Si2OCl6 (C2/c) by r2SCAN+rVV10 → density 1.96 g/cm³, energy above competing phases 19 meV/atom, cohesive energy 4.00 eV/atom
NaMg4Ta4WRu2 (P4/mmm) by PBEsol → density 9.00 g/cm³, energy above competing phases 45 meV/atom, states at Fermi level 0.59 per eV per atom
In3SbTe2 (IST) (P-3m1) by r²SCAN → density 6.80 g/cm³, energy above competing phases 98 meV/atom, cohesive energy 2.69 eV/atom, states at Fermi level 0.25 per eV per atom
ThMo6As2Te6 (R-3) by r²SCAN → density 8.04 g/cm³, energy above competing phases 89 meV/atom, cohesive energy 4.37 eV/atom, states at Fermi level 0.35 per eV per atom
CuSi2N3 (Cmc21) by r²SCAN → density 4.52 g/cm³, energy above competing phases 136 meV/atom, cohesive energy 5.46 eV/atom
LaPt3Be2 (Cmmm) by r²SCAN → density 12.56 g/cm³, energy above competing phases 170 meV/atom, cohesive energy 5.61 eV/atom, states at Fermi level 0.39 per eV per atom
Ba2Ti3TaAs4O2 (Pmmm) by r²SCAN → density 6.30 g/cm³, energy above competing phases 58 meV/atom, cohesive energy 5.29 eV/atom, states at Fermi level 0.31 per eV per atom
ScTi2TaN4 (I4/mmm) by r²SCAN → density 7.71 g/cm³, energy above competing phases 103 meV/atom, cohesive energy 6.87 eV/atom, states at Fermi level 0.38 per eV per atom
UNF3 (R-3c) by r2SCAN+rVV10 → density 8.64 g/cm³, energy above competing phases 394 meV/atom, cohesive energy 5.56 eV/atom
LiBTeO5 (C2/c) by r²SCAN → density 4.82 g/cm³, energy above competing phases 4 meV/atom, cohesive energy 4.80 eV/atom
SrScC3 (C2/m) by r2SCAN+rVV10 → density 3.86 g/cm³, energy above competing phases 183 meV/atom, cohesive energy 6.04 eV/atom, states at Fermi level 0.14 per eV per atom
CsDySeS (P63mc) by r2SCAN+rVV10 → density 5.62 g/cm³, energy above competing phases 4 meV/atom